hydrogen interstitial (H_i) in low-density amorphous InGaZnO4, density 5.53 g/cc, per-site values, averaged by r2SCAN + transition-state theory (remark: a learned potential made the glass; not checked against measurements; in r2SCAN it would probably ionise first at some sites) => common logarithm of the jump frequency in s⁻¹ for the lowest-barrier H migration step among metal cations, charge state -1, at 100 °C 2.0, common logarithm of the jump frequency in s⁻¹ for the lowest-barrier H migration step among metal cations, charge state -1, at 250 °C 5.1, common logarithm of the jump frequency in s⁻¹ for the lowest-barrier H migration step among metal cations, charge state -1, at 400 °C 6.9
an O vacancy in amorphous In-Sn-Zn oxide (In:Sn:Zn = 4:1:1), mean over sites by HISS + transition-state theory with r2SCAN prefactors (remark: a learned potential made the glass; not checked against measurements; leaves out hops that are too fast for the theory, which lowers the mean) => lg(k/s⁻¹) of lowest-barrier vacancy hopping at 100 °C in charge state +2 2.4, lg(k/s⁻¹) of lowest-barrier vacancy hopping at 250 °C in charge state +2 5.5, lg(k/s⁻¹) of lowest-barrier vacancy hopping at 400 °C in charge state +2 7.2